Computed values

H₂O₂(ads) on O-precovered Rh(111) with an O areal density of 11.9 × 10^14 cm⁻², cell cross-section 1.01 nm^2 / rev-vdW-DF2 / minimum adsorbate–surface O–Rh distance: 2.23 Å / d_O–H of the adsorbed species: 0.99 Å / adsorbate O–O bond length: 1.47 Å